Computed values

[M06] GaRuF6 (R-3, #148), neutral Cu interstitial, 32-atom cell (remark: doubtful): calculated widest gap in the density of states around E_F = 0.776 eV
[PBEsol] TaAgO3(101) slab (P4/mbm, #127), 9.6 Å film: E_vac − E_CBM = 4.39 eV
[MACE-MPA-0 (machine-learned potential)] K2YO6I (Fm-3m) (remark: without LO-TO splitting): highest Γ-point phonon frequency = 705 cm^-1
[r²SCAN0] CrZnLa2O6 (R-3, #148), Al incorporated on the Zn sublattice, 1 in 4: calculated gap between the highest occupied and lowest unoccupied levels = 2.670 eV, total spin magnetic moment of the cell = 9 μ_B, maximum local spin moment = 2.558 μ_B
[HSE06] Al3Ru (P42/mnm, #136): calculated widest gap in the density of states around E_F = 0.518 eV, calculated gap between the highest occupied and lowest unoccupied levels = 0.518 eV
[WC] Cu3LaS3 (R-3, #148), Ti incorporated on the La sublattice, 1 in 4: total spin magnetic moment of the cell = 1 μ_B, maximum local spin moment = 0.965 μ_B
[HSE06] H2CuFe2As2O10 (P-1, #2), Sb incorporated on the As sublattice, 1 in 4 (remark: not the ground state; doubtful): calculated widest gap in the density of states around E_F = 3.466 eV, calculated gap between the highest occupied and lowest unoccupied levels = 3.466 eV, total spin magnetic moment of the cell = 20 μ_B, maximum local spin moment = 4.262 μ_B
[r²SCAN+D3(BJ)-ATM] TaSc2LiO6 (R3, #146), neutral vacancy on the Sc sublattice (site 2 of 2), 70-atom cell, from the pure elements: formation energy = 14.58 eV
[BEEF-vdW] Al6Cu3Sr2 (P31m, #157), neutral N interstitial, 33-atom cell, from the pure elements (remark: doubtful: it includes the strain energy of another functional's geometry): formation energy = -1.00 eV
[r²SCAN+rVV10] TaMoReSe6 (Cm), sheet, 2 layers (remark: doubtful): E_vac − E_VBM = 5.17 eV
[r²SCAN] AlB2-type ScB2, Sr incorporated on the Sc sublattice, 1 in 8: energy of substitution = 4.84 eV
[LDA] ZrHf2C3(110) slab (I4/mmm, #139), 9.3 Å film: WF = 4.27 eV
[vdW-DF3-opt1] MgHfRh4Zn2 (P4/mmm), neutral Hf vacancy, 32-atom cell: average DOS within approximately ±0.4 eV of the Fermi level = 0.584 states/eV per atom
[rVV10] VMo3Te8 (Pmm2, #25), neutral vacancy on the Te sublattice (site 3 of 4), 24-atom cell, from the pure elements: formation energy = 2.05 eV
[PBEsol] Ca2IrPt3Si4 (P-4m2), neutral N interstitial, 30-atom cell: average DOS within approximately ±0.4 eV of the Fermi level = 0.355 states/eV per atom
[r²SCAN] VNa2KO4(100) slab (I-42m, #121), 14.3 Å film: calculated VBM–CBM gap = 3.85 eV